Simulation summary

Sc₂N [P3̄m1] was studied in vdW-DF-cx, where its volume equals 15.9 Å³/atom.